CaCrRh<sub>2</sub> (#123)
functional: HSE06 hybrid DFT
net spin moment: 0.72 μB/atom